DFT results

| compound | space group | theory | DOS within ~0.2 eV of E_F [states/eV per atom] |
|---|---|---|---|
| Ti2Pd2Ni2InAl | P-4m2 | DFT-LDA | 0.800 |